When Rb2TlUCl8 (P2/m) is calculated with r2SCAN+U, the energy above the hull (EAH) is 102 meV atom⁻¹ and the theoretical density is 3.24 g/cc.